First-principles data

Within r²SCAN, TaTi$_{5}$N$_{6}$ [C2/m] is found to have a min. plasma freq. over all directions of 7.37 eV, a ħω_p (largest principal component) of 7.74 eV, a ħω_p,a of 7.49 eV, a plasma energy along the b direction of 7.60 eV, a c-axis plasma energy ħω_p of 7.51 eV and an rms electron velocity at the Fermi level of 7.13 10⁵ m/s.
Within r²SCAN, In$_{6}$Cu$_{6}$Y [Immm] is found to have a min. plasma freq. over all directions of 4.80 eV, a ħω_p (largest principal component) of 5.82 eV, a ħω_p,a of 5.82 eV, a plasma energy along the b direction of 4.80 eV, a c-axis plasma energy ħω_p of 4.89 eV and an rms electron velocity at the Fermi level of 9.03 10⁵ m/s.
Ti$_{3}$MgN$_{4}$ [Cmmm] was studied in r²SCAN, where its min. plasma freq. over all directions equals 4.98 eV, its ħω_p (largest principal component) equals 5.12 eV, its ħω_p,a equals 5.12 eV, its plasma energy along the b direction equals 4.98 eV, its c-axis plasma energy ħω_p equals 5.07 eV and its rms electron velocity at the Fermi level equals 5.52 10⁵ m/s.
Co$_{2}$Fe [P4/mmm] was studied in r²SCAN, where its min. plasma freq. over all directions equals 6.81 eV, its ħω_p (largest principal component) equals 7.07 eV, its ħω_p,a equals 6.81 eV, its plasma energy along the b direction equals 6.81 eV, its c-axis plasma energy ħω_p equals 7.07 eV and its rms electron velocity at the Fermi level equals 5.31 10⁵ m/s.
Within r²SCAN, Mo$_{3}$Nb$_{4}$Ti [P4/mmm] is found to have a min. plasma freq. over all directions of 4.96 eV, a ħω_p (largest principal component) of 6.76 eV, a ħω_p,a of 6.76 eV, a plasma energy along the b direction of 6.76 eV, a c-axis plasma energy ħω_p of 4.96 eV and an rms electron velocity at the Fermi level of 4.94 10⁵ m/s.
Within r²SCAN, Ti$_{4}$CO$_{5}$ [C2/m] is found to have a min. plasma freq. over all directions of 1.43 eV, a ħω_p (largest principal component) of 3.14 eV, a ħω_p,a of 1.64 eV, a plasma energy along the b direction of 3.14 eV, a c-axis plasma energy ħω_p of 2.47 eV and an rms electron velocity at the Fermi level of 2.49 10⁵ m/s.
Within r²SCAN, Pd$_{3}$S$_{2}$ [R32] is found to have a min. plasma freq. over all directions of 3.14 eV, a ħω_p (largest principal component) of 3.33 eV, an rms electron velocity at the Fermi level of 4.36 10⁵ m/s, a ρλ of 22.2 10⁻¹⁶ Ω m², a resistivity × electron MFP, best axis of 21.5 10⁻¹⁶ Ω m² and a ρ × λ (worst-case axis) of 22.6 10⁻¹⁶ Ω m².
Within r²SCAN, BaCu2Al3 [Cmcm] is found to have a min. plasma freq. over all directions of 1.89 eV, a ħω_p (largest principal component) of 3.56 eV, a ħω_p,a of 1.89 eV, a plasma energy along the b direction of 3.56 eV, a c-axis plasma energy ħω_p of 3.22 eV and an rms electron velocity at the Fermi level of 5.62 10⁵ m/s.
Within r²SCAN, Cr3S4-type FeTi2S4 [C2/m] is found to have a min. plasma freq. over all directions of 1.58 eV, a ħω_p (largest principal component) of 2.44 eV, an rms electron velocity at the Fermi level of 2.73 10⁵ m/s, a ρλ of 31.9 10⁻¹⁶ Ω m², a resistivity × electron MFP, best axis of 25.0 10⁻¹⁶ Ω m² and a ρ × λ (worst-case axis) of 53.0 10⁻¹⁶ Ω m².
Within r²SCAN, Hf9Mo4Fe [P63/mmc] is found to have a min. plasma freq. over all directions of 1.77 eV, a ħω_p (largest principal component) of 2.56 eV, a ħω_p,a of 1.77 eV, a plasma energy along the b direction of 1.77 eV, a c-axis plasma energy ħω_p of 2.56 eV and an rms electron velocity at the Fermi level of 1.83 10⁵ m/s.
famatinite-type Cu$_{3}$AsSe$_{4}$ was studied in r2SCAN+rVV10, where its min. plasma freq. over all directions equals 1.73 eV, its ħω_p (largest principal component) equals 1.97 eV, its ħω_p,a equals 1.97 eV, its plasma energy along the b direction equals 1.97 eV, its c-axis plasma energy ħω_p equals 1.73 eV and its rms electron velocity at the Fermi level equals 3.60 10⁵ m/s.
Within r²SCAN, Fe$_{2}$CeGeC [Cmcm] is found to have a min. plasma freq. over all directions of 0.46 eV, a ħω_p (largest principal component) of 0.78 eV, a ħω_p,a of 0.78 eV, a plasma energy along the b direction of 0.46 eV, a c-axis plasma energy ħω_p of 0.68 eV and an rms electron velocity at the Fermi level of 1.44 10⁵ m/s.
ζ-Ti$_{4}$N$_{3}$ was studied in r²SCAN, where its min. plasma freq. over all directions equals 3.29 eV, its ħω_p (largest principal component) equals 3.96 eV, its ħω_p,a equals 3.29 eV, its plasma energy along the b direction equals 3.29 eV, its c-axis plasma energy ħω_p equals 3.96 eV and its rms electron velocity at the Fermi level equals 3.27 10⁵ m/s.
LiPaPd6 [P4/mmm] was studied in r²SCAN, where its min. plasma freq. over all directions equals 3.24 eV, its ħω_p (largest principal component) equals 3.85 eV, its ħω_p,a equals 3.85 eV, its plasma energy along the b direction equals 3.85 eV, its c-axis plasma energy ħω_p equals 3.24 eV and its rms electron velocity at the Fermi level equals 5.24 10⁵ m/s.
Within r²SCAN, Co$_{6}$Si$_{2}$B [P$\bar{6}$2m] is found to have a min. plasma freq. over all directions of 0.81 eV, a ħω_p (largest principal component) of 3.58 eV, a ħω_p,a of 0.81 eV, a plasma energy along the b direction of 0.81 eV, a c-axis plasma energy ħω_p of 3.58 eV and an rms electron velocity at the Fermi level of 1.91 10⁵ m/s.
CoLa$_{2}$Sb$_{4}$ [P$\bar{4}$m2] was studied in r²SCAN, where its min. plasma freq. over all directions equals 0.88 eV, its ħω_p (largest principal component) equals 4.49 eV, its ħω_p,a equals 4.49 eV, its plasma energy along the b direction equals 4.49 eV, its c-axis plasma energy ħω_p equals 0.88 eV and its rms electron velocity at the Fermi level equals 6.00 10⁵ m/s.
Within r²SCAN, WTa$_{3}$Te$_{2}$S$_{6}$ [Imm2] is found to have a min. plasma freq. over all directions of 0.54 eV, a ħω_p (largest principal component) of 2.77 eV, a ħω_p,a of 2.42 eV, a plasma energy along the b direction of 0.54 eV, a c-axis plasma energy ħω_p of 2.77 eV and an rms electron velocity at the Fermi level of 2.57 10⁵ m/s.
In$_{3}$AuZr$_{4}$ [P4/mmm] was studied in r²SCAN, where its min. plasma freq. over all directions equals 2.53 eV, its ħω_p (largest principal component) equals 4.45 eV, its ħω_p,a equals 4.45 eV, its plasma energy along the b direction equals 4.45 eV, its c-axis plasma energy ħω_p equals 2.53 eV and its rms electron velocity at the Fermi level equals 4.71 10⁵ m/s.
Within r²SCAN, Bi$_{3}$O$_{3}$S [R$\bar{3}$] is found to have a min. plasma freq. over all directions of 1.56 eV, a ħω_p (largest principal component) of 1.84 eV, a ħω_p,a of 1.84 eV, a plasma energy along the b direction of 1.84 eV, a c-axis plasma energy ħω_p of 1.56 eV and an rms electron velocity at the Fermi level of 3.03 10⁵ m/s.
Ni$_{6}$MnGe [P4/mmm] was studied in r²SCAN, where its min. plasma freq. over all directions equals 4.61 eV, its ħω_p (largest principal component) equals 4.62 eV, its ħω_p,a equals 4.61 eV, its plasma energy along the b direction equals 4.61 eV, its c-axis plasma energy ħω_p equals 4.62 eV and its rms electron velocity at the Fermi level equals 4.08 10⁵ m/s.
Within r²SCAN, In$_{5}$MgO$_{8}$ [F$\bar{4}$3m] is found to have a min. plasma freq. over all directions of 2.89 eV, a ħω_p (largest principal component) of 2.89 eV, a ħω_p,a of 2.89 eV, a plasma energy along the b direction of 2.89 eV, a c-axis plasma energy ħω_p of 2.89 eV and an rms electron velocity at the Fermi level of 7.07 10⁵ m/s.
ZnZr$_{2}$As [P4/nmm] was studied in r²SCAN, where its min. plasma freq. over all directions equals 2.04 eV, its ħω_p (largest principal component) equals 4.08 eV, its ħω_p,a equals 4.08 eV, its plasma energy along the b direction equals 4.08 eV, its c-axis plasma energy ħω_p equals 2.04 eV and its rms electron velocity at the Fermi level equals 3.54 10⁵ m/s.
Al$_{4}$Fe$_{3}$Mn$_{2}$ [P$\bar{3}$m1] was studied in r²SCAN, where its min. plasma freq. over all directions equals 5.26 eV, its ħω_p (largest principal component) equals 5.29 eV, its ħω_p,a equals 5.26 eV, its plasma energy along the b direction equals 5.26 eV, its c-axis plasma energy ħω_p equals 5.29 eV and its rms electron velocity at the Fermi level equals 5.01 10⁵ m/s.
Pd$_{2}$Li$_{2}$Ge [R$\bar{3}$m] was studied in r²SCAN, where its min. plasma freq. over all directions equals 5.18 eV, its ħω_p (largest principal component) equals 6.96 eV, its ρ × λ (worst-case axis) equals 14.3 10⁻¹⁶ Ω m², its rms electron velocity at the Fermi level equals 8.72 10⁵ m/s, its ħω_p,a equals 6.96 eV and its plasma energy along the b direction equals 6.96 eV.